gas-phase reaction SiCl(CH3)3 + B(OH)(OSiH3)2 → Si(CH3)3(OB(OSiH3)2) + HCl, second reactant: a molecular model of boron's hydroxyl; surface modeled: silica by transition-state theory with Eckart tunneling on r²SCAN-D4//ωB97X-D3(BJ) (remark: not checked against measurements) => log10 of the bimolecular rate constant in cm³/(molecule·s) at 100 °C (high-pressure limit) -32.1, log10 of the bimolecular rate constant in cm³/(molecule·s) at 200 °C (high-pressure limit) -28.6, log10 of the bimolecular rate constant in cm³/(molecule·s) at 300 °C (high-pressure limit) -26.3, log10 of the bimolecular rate constant in cm³/(molecule·s) at 400 °C (high-pressure limit) -24.7
gaseous Ti(OiPr)2, name: diisopropoxotitanium by r²SCAN-D4//ωB97X-D3(BJ) (remark: not checked against measurements) => vertical ionization energy 6.38 eV, adiabatic IP 6.06 eV, vertical electron affinity 0.30 eV, adiabatic electron affinity EA_ad 0.35 eV, vertical electron detachment energy of the anion 0.37 eV
the reactant complex of the gas-phase abstraction RhCl(CO)2 + H → Rh(CO)2 + HCl, doublet by ωB97X-D3(BJ) => ΔS(298 K, 1 bar) relative to separated reactants -95.9 J/(mol K), internuclear distance R(Rh–H) of the additional bond between the two reactant fragments 1.56 Å, MBO(Rh–H) for the additional bond between reactants 1 and 2 0.92, q_Hirshfeld (first reactant fragment) 0.08 e, excess of spin-up over spin-down electrons on the first reactant's atoms 0.97
am-InGaZnO4, O atom (bonded to 1 In, 1 Ga and 1 Zn; 3.33 Å from the defect) at interstitial H (charge -1; as a hydroxyl; nearest metals Ga at 2.3 Å, Ga at 2.5 Å, Zn at 2.8 Å, In at 2.9 Å and In at 3.0 Å) by LAK on r²SCAN geometries (remark: such values missed their lab check; a learned potential made the glass; it may ionize in a larger cell; metals trap two of the electrons, and in HSE06 such forms are almost never as stable as charge +1; includes a lasting rearrangement of the glass) => ¹⁷O quadrupolar coupling constant C_Q 5.04 MHz
bare TiN(100), reaction AlMe2(OiPr) → AlMe2* + OiPr* (AlMe2(OiPr) = isopropoxodimethylaluminium), 1.16 nm² cell, gas at 10 Pa by transition-state theory on optB88-vdW//r²SCAN+rVV10 (remark: r2SCAN+rVV10 missed its lab check on sticking probabilities; with estimated vibrations) => log10 of the rate constant from the adsorbed state in s⁻¹ at 250 °C -6.7
porous carbon-doped oxide (SiCOH) with a methyl-to-silicon ratio of 2:3 (Si27C18O45H54 supercell), one HCl molecule, bottleneck of one cell, centre to nearest atom in the undisturbed glass: 3.18 Å, closest contact: H–H 2.12 Å, transition state by r²SCAN+rVV10 (remark: the glass is a bond-switching model; the top is approximate, as no saddle converged) => harmonic wavenumber ν̃ of the highest-frequency guest mode in a rigid glass matrix 2870 1/cm, harmonic vibrational frequency of the guest's 2nd highest mode with the glass atoms frozen 240 1/cm, harmonic vibrational frequency of the guest's 3rd highest mode with the glass atoms frozen 190 1/cm, guest harm. vib. freq. (4th highest, glass fixed) 70 1/cm, guest harm. vib. freq. (5th highest, glass fixed) 30 1/cm
theta-CuGa2 by RPBE + Boltzmann transport (remark: the same calculation in r2SCAN missed its lab check) => ρ_ph along the a axis at 295 K 8.49 micro-ohm cm, phonon-limited electrical resistivity along c at 295 K 10.1 micro-ohm cm, direction-averaged phonon-limited resistivity at 295 K 8.97 micro-ohm cm
a-SiO_x with x = 1.5 (simulation cell: Si44O66), reaction Si-O + HF → Si-F + H-O of one molecule with one Si-O bond, one bond picked for low TS energy, r = 1.66 Å, attacked Si coordination: 3 O + 1 Si, leaving O coordination: 2 Si, angle at leaving atom: 121° by r²SCAN+rVV10 (remark: the glass is a bond-switching model; the highest of 2 saddles) => ZPE correction to the TS energy (relative to the gas-phase molecule and the empty glass) -0.01 eV
MoSi2 [I4/mmm], C11b structure, in biaxial tension in (100), equal strains in the plane, free along its normal by r²SCAN => biaxial modulus in the linear elastic regime 525 GPa
gaseous TiCl2(NH3), name: amminedichlorotitanium by r²SCAN-D4//ωB97X-D3(BJ) (remark: the singlet is spin-contaminated, so the true gap is probably about twice this) => E_el(S = 0) − E_el(S = 1) 0.33 eV
hydroxylated monoclinic ZrO2 (-111) surface with a bridging OH density of 4.5 nm⁻², full inhibitor layer of 3-hexyne (bound by hexyne + H* → C6H11*), supercell area 1.33 nm², surface density 3.0 molecules per nm² by r²SCAN+rVV10 (remark: sensitive to the site; this layer may not form) => average C-Zr bond length to the surface 2.70 Å, average C-O bond length to the surface 1.33 Å, mean Bader charge summed over the atoms of a molecule's largest adsorbed fragment 0.61 e, change in the cell's dipole moment from the uninhibited surface (positive if its positive end points outward) 0.26 e Å
bixbyite In2O3 [Ia-3], Pb-on-In substitution (Pb_In), 24d site, 6-fold O coordination, mean distance 2.19 Å by HSE06 + a hydrogenic model with r²SCAN's band mass (remark: spin-orbit coupling matters here, and is left out; the host's gap may be too narrow; this method missed its lab check) => (+/0) defect level above the top of the valence band 2.58 eV, (+/0) defect level below the bottom of the conduction band 0.03 eV
aqueous conversion of [Ce(OH)(H2O)7]²⁺ (dodecahedral, doublet) to [Ce(OH)(H2O)6]²⁺ (pentagonal bipyramidal, doublet), any H2O consumed or released counted as liquid water by PBE0-D3(BJ)/SMD//B3LYP-D4 with no outer waters (remark: not checked against measurements) => standard ΔG at 25 °C -3.7 kJ/mol
zinc-blende GeSi, In-on-Ge substitution (In_Ge) by r²SCAN with HSE06 band edges (remark: this method missed its lab check) => (0/-) defect level above the top of the valence band 0.14 eV, (0/-) defect level below the bottom of the conduction band 0.95 eV
Ta solute atom at the [001] symmetric tilt Σ5 (210) grain boundary in face-centred cubic Rh, one solute per 0.81 nm² of boundary area by r²SCAN (remark: this method missed its lab check) => lowest segregation energy, referenced to a substitutional site in bulk Rh (negative values favour segregation) -0.10 eV
cubic GaAs, O-on-As substitution (O_As), charge 0, spin 1/2, about C3v symmetry, nucleus: O with 3 Ga at 2.01 Å, part of the defect, 3.03 Å from the atom with the most spin by r²SCAN on HSE06 geometries (remark: this charge is never the stable one) => ¹⁷O quadrupole coupling constant 6.82 MHz, Voronoi spin population of the atom 0.085 electrons